DFT results

DFT-HSE06 predicts that a Ga2PAs(110) slab (Pca21) (9.6 Å slab) has an average nearest-neighbor distance of 2.363 angstrom, a film thickness measured between the outermost atomic centers of 9.706 angstrom and a closest atom–atom distance of 2.254 angstrom.
DFT-PBEsol predicts that a K2NaIrH6(110) slab (Fm-3m) (8.5 Å slab) has a surface energy γ of 0.47 J m-2.